DFT results

MoNb₁₂O₃₃ [P1, No. 1] / r2SCAN meta-GGA / energy of formation -2.83 eV/atom